Simulation summary

- reaction Mo(CH2CHCH2)Cp(CO)2(g) + 14/3 O3(g) → Mo(s) + 6 CO2(g) + 4 CO(g) + 5 H2(g): rev-vdW-DF2 (remark: this method missed its lab check, putting depositions too far uphill) E_elec(products) − E_elec(reactants) -29.67 eV, reaction Gibbs energy at 200 °C with all gaseous species at partial pressures of 1 bar -36.52 eV, reaction Gibbs energy at 300 °C with all gaseous species at partial pressures of 1 bar -37.77 eV, reaction Gibbs energy at 400 °C with all gaseous species at partial pressures of 1 bar -39.01 eV
- reaction Ru(cymene)(chd)(g) + 2 CH3CH2OH(g) → Ru(s) + C6H6(g) + 2 CH3CHO(g) + 5 C2H4(g), chd: 1,3-cyclohexadiene, cymene: p-cymene: r²SCAN+rVV10//rev-vdW-DF2 (remark: this method missed its lab check, putting depositions too far uphill) E_elec(products) − E_elec(reactants) 4.54 eV, reaction Gibbs energy at 200 °C with all gaseous species at partial pressures of 1 bar -0.06 eV, reaction Gibbs energy at 300 °C with all gaseous species at partial pressures of 1 bar -0.91 eV, reaction Gibbs energy at 400 °C with all gaseous species at partial pressures of 1 bar -1.74 eV